Simulation summary

| crystal | symmetry | measured | functional | result |
|---|---|---|---|---|
| C₅H₁₂GaN | #14 | - | r2SCAN+rVV10 shifted to the HSE06 gap | refractive index at 589 nm in a direction 8° from the a axis 1.64; refractive index at 589 nm for light polarized along b 1.66; refractive index at 589 nm nearly normal to the ab plane 1.66 |
| high-pressure hexagonal Li₂CO₃ | - | Li2CO3 (monoclinic, C2/c): refractive index 1.43 (at 589 nm, lower of two listed values) | r2SCAN shifted to the HSE06 gap | ordinary refractive index at 589 nm 1.70; refractive index along the c axis at 589 nm 1.52 |
| Te₂SO₇ | #31 | - | r2SCAN+rVV10 shifted to the HSE06 gap | refractive index for 589 nm light polarised parallel to the a-axis 2.08; refractive index at 589 nm for light polarized along b 2.06; refractive index along the c axis at 589 nm 2.08 |
| Ba3(AsO4)2 | R-3m | - | r2SCAN shifted to the HSE06 gap | ordinary refractive index at 589 nm 1.81; refractive index along the c axis at 589 nm 1.82 |
| Cm₂SiCl₂ | #164 | - | r2SCAN+rVV10 shifted to the HSE06 gap | ordinary refractive index at 589 nm 1.90; refractive index along the c axis at 589 nm 3.46 |
| InNaP₂S₆ | #43 | - | r2SCAN+rVV10 shifted to the HSE06 gap | refractive index for 589 nm light polarised parallel to the a-axis 2.19; refractive index at 589 nm for light polarized along b 2.25; refractive index along the c axis at 589 nm 2.38 |
| Fe₂S₃O₁₂ | #148 | refractive index 1.77 (at 589 nm, in the basal plane, uniaxial form), refractive index 1.76 (at 589 nm, along c, uniaxial form) | r2SCAN+U shifted to the HSE06 gap | ordinary refractive index at 589 nm 1.81; refractive index along the c axis at 589 nm 1.80 |
| CsH2PO3Se | Cm | - | r2SCAN shifted to the HSE06 gap | refractive index at 589 nm in a direction 33° from the a axis 1.69; refractive index at 589 nm for light polarized along b 1.71; refractive index n for 589 nm light polarised at 19° to the c axis 1.85 |
| CrCu₂BaS₄ | #23 | - | r2SCAN shifted to the HSE06 gap | refractive index for 589 nm light polarised parallel to the a-axis 3.35; refractive index at 589 nm for light polarized along b 2.22; refractive index along the c axis at 589 nm 2.87 |
| BaGd2ZnO5 | Pnma | - | r2SCAN shifted to the HSE06 gap | refractive index for 589 nm light polarised parallel to the a-axis 2.08; refractive index at 589 nm for light polarized along b 2.06; refractive index along the c axis at 589 nm 2.06 |
| C₁₄H₉ClN₄O₂ | #4 | - | r2SCAN+rVV10 shifted to the HSE06 gap | refractive index at 589 nm for light polarized along b 1.60; refractive index at 589 nm in a direction 41° from the a axis 1.96; refractive index n for 589 nm light polarised at 40° to the c axis 2.13 |
| C₃H₆ClN₃O₄ | #36 | - | r2SCAN+rVV10 shifted to the HSE06 gap | refractive index for 589 nm light polarised parallel to the a-axis 1.75; refractive index at 589 nm for light polarized along b 1.76; refractive index along the c axis at 589 nm 1.68 |